Calculated properties

Within PBEsol0+SOC, Cd4HgSe5 in R3m (at 2 GPa) is found to have a calculated band gap of 1.46 eV.
Within r2SCAN, LuAlO3 in R-3c (on the lattice of LaAlO3) (remark: without LO-TO splitting) is found to have an ω_max(Γ) of 670 1/cm.